Q: What does HSE06 ΔSCF on r²SCAN geometries give for the H–vacancy complex (H_i–V_Be) in wurtzite BeO (P63mc) (charge -1, atom: Be with 4 O at 1.57 to 1.69 Å, 2.6 Å from the defect) (remark: such values missed their lab check, which had only other elements)?
A: The Be 1s core-level shift relative to the perfect crystal is -1.01 eV.